Calculated properties

Crystal & System & Method & Average interatomic distance in the bonds that stretch [Å] \\
\hline
α-cristobalite SiO2(101) with 4.9 Si-H per nm² & band of the Si-H stretch of SiH bonded to three O (8 modes per cell), 1.6 nm² cell & rev-vdW-DF2 & 1.478 \\
Si(100)-(2×1), with one H on each dimer atom & band of the Si-H stretch of SiH bonded to three Si (3 modes per cell) at the reacting site before the step Si-H* + Hf(NEtMe)4 → Si-Hf(NEtMe)3* + HNEtMe, 1.2 nm² cell & DFT (PBEsol) & 1.506 \\